DFT results

[transition-state theory on HSE06-D3(BJ)//r²SCAN+rVV10] a-Si3N4 surface bearing 4.3 NH2 groups and 4.3 NH groups per nm², HfI4 adsorbed on a full inhibitor layer of acetic acid (bound by AcOH + NH2* → C2H3O2* + NH3; 4.3 per nm²), less one molecule per cell,, slab cell with a surface area of 1.16 nm² (remark: not checked against measurements; one patch of a glass that a learned potential made; the slab has a lower form; with estimated vibrations): E_a(molecular desorption, 250 °C) in the Arrhenius rate law = 2.28 eV, log10 k_des (k_des in s⁻¹) for desorption of the intact molecule at 150 °C = -8.5, log10 k_des (k_des in s⁻¹) for desorption of the intact molecule at 250 °C = -3.3, log10 k_des (k_des in s⁻¹) for desorption of the intact molecule at 350 °C = 0.2
[HSE06] monoclinic HfO2, Ru_i defect, charge +3, spin 1/2, about Ci symmetry, nucleus: O with 1 Ru at 2.01 Å and 3 Hf at 2.13 to 2.22 Å, 2.01 Å from the atom with the most spin, mean of 2 alike: a_iso(¹⁷O) = -3.08 MHz, uniaxial hyperfine constant b of the oxygen-17 nucleus (A∥ = a + 2b) = -6.78 MHz, ¹⁷O quadrupole coupling constant = -4.10 MHz, EFG asymmetry parameter η = 0.39, Voronoi spin population of the atom = 0.034 electrons, p contribution to the site's PAW-sphere spin magnetisation = 0.023 electrons